1. Y2MgZrO6 in P21/c, at 600 K: r²SCAN lattice thermal conductivity (a) 2.0 W/(m K), lattice thermal conductivity (b) 2.0 W/(m K), lattice thermal conductivity (c) 1.9 W/(m K)
2. FeMgF<sub>5</sub> in #14: r²SCAN+U rms displacement along one axis at 298 K (Mg) 0.092 Å, rms displacement along one axis at 298 K (Fe) 0.075 Å, rms displacement along one axis at 298 K (F) 0.116 Å